Formula  Symmetry  System  Functional  Calculated band gap [eV]
Co2AuCuSn4  P-3m1  (11-20) surface, 10.1 Å film  EV93  0.00
ordered Cd0.5Hg0.5S  Pmc21, No. 26  (010) face, 7.2 Å thick film  HSE06  1.92